HSE06 hybrid DFT gives In3Ga2P5 in R3m a theoretical band gap of 1.38 eV. HSE06 hybrid DFT predicts that Cd5STe4 in R3m (+1.6% uniaxial strain along [1-100], other dimensions held) has a theoretical smallest direct gap of 1.100 eV, an energy relative to the unstrained cell of 1.713 meV/atom and a uniaxial stress, positive in tension of 1.021 GPa. HSE06 hybrid DFT gives LuScTi2O7 in C2 (remark: doubtful: it includes the strain energy of another functional's geometry) an energy of mixing from Lu2Ti2O7 and Sc2Ti2O7 in the C2/m structure of 2.921 meV/atom. DFT (PBEsol) predicts that KPbSb in P63mc has an elastic constant C33 of 24.52 GPa, an elastic constant C44 of 12.21 GPa, a Poisson's ratio (Hill average) of 0.267, a longitudinal speed of sound in a polycrystal of 2.525 km/s, a transverse speed of sound in a polycrystal of 1.423 km/s and an elastic Debye temperature of 141.1 K. PET-OMat-S (machine-learned potential) gives TaWZr2C4 in Pmm2 a volume of 12.2 Å³/atom. PET-OMAD-S (machine-learned potential) predicts that Pb6SeTe5 in C2/m has a lowest optical phonon at the zone centre (negative if imaginary) of 24.12 cm⁻¹, a mean lattice thermal conductivity at 300 K of 1.308 W/(m K) and a mean lattice thermal conductivity at 300 K with a single isotope of each element of 1.310 W/(m K). r2SCAN meta-GGA predicts that iron tetranitride in P-1 (biaxially strained by -1% in the (001) plane) has a density of states within about 0.2 eV of the Fermi level of 0.168 states/eV per atom, a largest spin moment on one atom of 0.000 μB, an energy relative to the unstrained cell of 3.052 meV/atom and a mean in-plane stress, positive in tension of -6.662 GPa. DFT-LDA gives SeS3 in P1 a theoretical band gap of 1.40 eV. evGW@r²SCAN gives Cs4AuLiAs2 in C2/m a theoretical band gap of 2.14 eV. HISS gives TiNb2MoN4 in Pmm2 a theoretical band gap of 0.00 eV. PET-OMat-S (machine-learned potential) gives Mg2In3 in R-3m (remark: without LO-TO splitting) a highest zone-center phonon of 218 cm-1. PET-OMAD-S (machine-learned potential) predicts that YInGe2O7 in C2 (biaxially strained by -1% in the (001) plane) has a volume of 13.3 Å³/atom. DFT-LDA predicts that Pt5SnSb in P4/mmm has a density of states within about 0.2 eV of the Fermi level of 0.429 states/eV per atom. HSE06 hybrid DFT predicts that YScIn2N4 in C2/m (+2.4% biaxial strain in the (001) plane) has a theoretical band gap of 2.60 eV. HSEsol gives TiSiC2 in P-4m2 a theoretical band gap of 1.55 eV. DFT (PBEsol) gives Pd2CuSn in I4/mmm (biaxially strained by -1.5% in the (010) plane) a density of states within about 0.2 eV of the Fermi level of 0.399 states/eV per atom, a mean Fermi velocity of 7.552 10⁵ m/s, an energy relative to the unstrained cell of 3.641 meV/atom and a mean in-plane stress, positive in tension of -2.249 GPa. SevenNet-0 (machine-learned potential) gives VSn3 in I4/mmm a lowest optical phonon at the zone centre (negative if imaginary) of -86.11 cm⁻¹. r2SCAN meta-GGA predicts that NbAg2 in P6/mmm has a lattice constant a of 4.690 Å, a lattice constant c of 2.699 Å, a density of 9.968 g/cm³, a mean distance to the nearest neighbour of 2.699 Å and a mean distance from Ag to its 11 nearest neighbours of 2.879 Å. r2SCAN meta-GGA gives Ba2PI in P-3m1 (remark: doubtful: two programs disagree under PBEsol) a mean lattice thermal conductivity at 300 K of 1.617 W/(m K), a lattice thermal conductivity across the c axis at 300 K of 1.892 W/(m K), a lattice thermal conductivity along the c axis at 300 K of 1.066 W/(m K) and a mean lattice thermal conductivity at 300 K with a single isotope of each element of 1.620 W/(m K). MACE-MPA-0 (machine-learned potential) gives YCdInO4 in R3m a shear modulus (Hill average) of 27.70 GPa, a Young's modulus (Hill average) of 77.37 GPa, an elastic constant C11 of 185.9 GPa, an elastic constant C12 of 146.4 GPa, an elastic constant C13 of 71.90 GPa and an elastic constant C33 of 185.6 GPa. DFT (PBEsol) gives Ga3B2As5 in R3m a theoretical band gap of 0.00 eV. When CaZrO3 (perovskite type, Pnma) is measured, the density is 4.621 g/cm³ (X-ray cell volume). HSE06 hybrid DFT gives calcium zirconate in R3c a lattice constant a of 5.641 Å, a lattice constant c of 14.35 Å, a density of 4.517 g/cm³ and a mean distance to the nearest neighbour of 2.103 Å. r²SCAN+SOC predicts that SrRuCoAs2 in I-4m2 has a volume of 19.1 Å³/atom. r2SCAN meta-GGA predicts that CuCdAlS3 in Cm (remark: without LO-TO splitting) has a highest zone-center phonon of 471 cm-1. optB86b-vdW predicts that RbHg4P2Bi in R-3m has a density of states within about 0.2 eV of the Fermi level of 0.195 states/eV per atom. DFT-LDA gives Ba4SrAu2S8 in I4/mmm a volume of 25.4 Å³/atom. r2SCAN meta-GGA gives Ta2AsP in Imm2 a formation energy of -0.82 eV/atom. r2SCAN meta-GGA gives TiRuRhMg in F-43m an electron-phonon coupling constant λ of 0.309 and an electrons' mean free path at 300 K of 8.795 nm. DFT (PBEsol) predicts that Al8P4As3Sb in P3m1 has a theoretical smallest direct gap of 0.469 eV. Measurements on BeO (P63mc) at ambient pressure find a band gap of 10.6 eV. WC gives beryllium oxide in F-43m (2 GPa) a theoretical smallest direct gap of 7.574 eV. HSE06 hybrid DFT predicts that In2Ga5P3As4 in R3m has a theoretical band gap of 0.98 eV. OFR2 predicts that YRhCuZn in F-43m has a density of states within about 0.2 eV of the Fermi level of 0.568 states/eV per atom and a mean Fermi velocity of 5.596 10⁵ m/s.